Simulation summary

Q: What does DFT (PBEsol) give for the (010) surface of Mg2GaGe (P21/m) (6.0 Å film)?
A: The density of states within about 0.2 eV of the Fermi level is 0.333 states/eV per atom.

Task: estimate the mBEEF result for Cu2Sb2S5 (C2/m, no. 12).
Answer: density of states within about 0.2 eV of the Fermi level 0.568 states/eV per atom

Q: What does DFT (PBEsol) give for AgCu2Al (Pmmn)?
A: The density of states within about 0.2 eV of the Fermi level is 0.325 states/eV per atom, the shear modulus (Hill average) is 42.01 GPa, the Young's modulus (Hill average) is 114.4 GPa, the Poisson's ratio (Hill average) is 0.361, the longitudinal speed of sound in a polycrystal is 4.886 km/s and the transverse speed of sound in a polycrystal is 2.276 km/s.

Q: What does r2SCAN meta-GGA give for a (10-11)-oriented surface of KRuO3 (R-3m, no. 166) (film 13.4 angstroms in thickness)?
A: The density of states within about 0.2 eV of the Fermi level is 0.484 states/eV per atom.

Q: What does r2SCAN meta-GGA give for MgSc3Ir2 (P4/mmm, no. 123)?
A: The density of states within about 0.2 eV of the Fermi level is 0.375 states/eV per atom.

Q: What does r2SCAN+SOC give for a (110)-oriented surface of TiV2Ru (F-43m, no. 216) (film 6.4 angstroms in thickness)?
A: The density of states within about 0.2 eV of the Fermi level is 1.357 states/eV per atom.

Task: estimate the WC result for a (11-20)-oriented surface of MgSc2Pd4Sn (R-3m, no. 166) (film 6.8 angstroms in thickness).
Answer: density of states within about 0.2 eV of the Fermi level 0.561 states/eV per atom

Task: estimate the r2SCAN meta-GGA result for a film with its surfaces parallel to the (100) planes of NbPd8 (thickness ≈ 8 Å, indexed as {110} in the underlying cubic cell, Ag substituted for the outermost Pd).
Answer: density of states within about 0.2 eV of the Fermi level 0.437 states/eV per atom

Task: estimate the TM result for a (11-20)-oriented surface of SrIn5 (P6/mmm, no. 191) (film 10.3 angstroms in thickness) (remark: doubtful).
Answer: density of states within about 0.2 eV of the Fermi level 0.502 states/eV per atom

Task: estimate the vdW-DF2 result for a 2D sheet of SnAsTe3 (R3m, no. 160) (1L).
Answer: density of states within about 0.2 eV of the Fermi level 0.528 states/eV per atom

Task: estimate the r2SCAN meta-GGA result for a (100) film of Cu5Zn2Al (about 7 Å thick ({110} on the underlying tetragonal axes), with Ga for the outermost Al) (remark: doubtful).
Answer: density of states within about 0.2 eV of the Fermi level 0.357 states/eV per atom

Q: What does DFT (PBEsol) give for a (110)-oriented surface of HfFeRhAl (F-43m, no. 216) (film 8.6 angstroms in thickness)?
A: The density of states within about 0.2 eV of the Fermi level is 0.682 states/eV per atom, the spin polarisation near the Fermi level is -42.91 % and the largest spin moment on one atom is 1.548 μB.